DFT results

compound & space group & case & method & remark & result \\
\hline
Ta$_2$Ni$_3$ & P4/nmm & Nb replacing Ta (10-fold site), substitution level 1/16 & DFT-PBEsol & - & N(E) within ~0.4 eV of E$_F$ 0.532 states/eV per atom \\
6H-BaFeO$_3$ & P6$_3$/mmc & neutral O self-interstitial, simulation box of 30 atoms & DFT (LDA) & - & N(E) within ~0.4 eV of E$_F$ 0.289 states/eV per atom; spin polarization near E$_F$ -36.96 %; total magnetization of the cell 19.62 Bohr magnetons; maximum site-projected spin moment 3.433 Bohr magnetons \\
Zr$_2$Ni$_3$CuGa$_2$ & P3m1 & - & DFT-HSE06 & - & N(E) within ~0.2 eV of E$_F$ 0.306 states/eV per atom \\
HfPt2Si2 & I4/mmm & (100) surface, 3.9 Å film & DFT-PBEsol & - & N(E) within ~0.2 eV of E$_F$ 0.477 states/eV per atom \\
PtTe$_5$ & - & (100)-oriented film, t ≈ 10 Å, outermost Te atoms replaced with S & DFT-r2SCAN & - & workfunction 5.8 eV \\
orthorhombic Ba$_2$SiO$_4$ & Pnma & Sr replacing Ba (7-fold site), substitution level 1/8 & DD-r²SCANH & - & theoretical largest energy gap near the Fermi level 7.987 eV; theoretical energy gap between occupied and unoccupied states 7.987 eV \\
ZrMoN & P4/nmm & (110) surface, 9.0 Å film & DFT-HSE06 & - & workfunction 3.7 eV \\
Hf3TiSe8 & R-3m & neutral O interstitial, 24-atom cell & HSE06+D3(BJ) & - & theoretical largest energy gap near the Fermi level 0.782 eV; theoretical energy gap between occupied and unoccupied states 0.782 eV \\
Y$_2$RhAl$_4$Ge$_2$ & I4/mmm & - & N12 & - & N(E) within ~0.2 eV of E$_F$ 0.295 states/eV per atom \\
Ca$_5$Hg$_3$ & Fmmm & In replacing Hg (9-fold site), substitution level 1/12 & BEEF-vdW & doubtful: it includes the strain energy of another functional's geometry & substitution energy 0.1 eV \\
Ga$_2$AlB$_2$As$_5$ & Cm & (010)-oriented surface, 3.7-Å-thick slab & DFT-HSE06 & - & EA 3.8 eV \\
Zn2CdTe3 & Cmc21 & (100) surface, 13.1 Å film & DFT-r2SCAN & - & EA 3.4 eV \\